DFT results

When N₂OSiZr (P2₁, no. 4) is calculated with PBE, the arithmetic mean of the Voigt and Reuss shear moduli is 39.13 GPa, the Hill-averaged Young's modulus is 101.9 GPa, the Poisson's ratio from the Hill-averaged bulk and shear moduli is 0.302, the longitudinal sound velocity v_l (polycrystalline) is 6.393 km s⁻¹ and the v_t (polycrystal) is 3.406 km s⁻¹.
We ran PET-MAD-S 1.6 (machine-learned potential) on N₈Si₃Zr₃ (R3̄m, no. 166) and found that its arithmetic mean of the Voigt and Reuss shear moduli is 118.3 GPa, its Hill-averaged Young's modulus is 306.0 GPa, its single-crystal elastic constant C11 is 421.3 GPa, its single-crystal elastic constant C12 is 170.4 GPa, its single-crystal elastic constant C13 is 139.2 GPa and its single-crystal elastic constant C33 is 477.6 GPa.
When Cd2MoC2 (Imm2) is calculated with MACE-MPA-0 (machine-learned potential), the arithmetic mean of the Voigt and Reuss shear moduli is 20.60 GPa, the Hill-averaged Young's modulus is 56.69 GPa, the Poisson's ratio from the Hill-averaged bulk and shear moduli is 0.376, the longitudinal sound velocity v_l (polycrystalline) is 4.114 km s⁻¹, the v_t (polycrystal) is 1.832 km s⁻¹ and the elastic Debye temperature θ_D is 232.0 K.
We ran PET-MAD-S 1.6 (machine-learned potential) on Rb4PtPdF12 (R-3m) and found that its arithmetic mean of the Voigt and Reuss shear moduli is 9.08 GPa, its Hill-averaged Young's modulus is 23.85 GPa, its single-crystal elastic constant C11 is 33.35 GPa, its single-crystal elastic constant C12 is 15.01 GPa, its single-crystal elastic constant C13 is 15.09 GPa and its single-crystal elastic constant C33 is 34.14 GPa.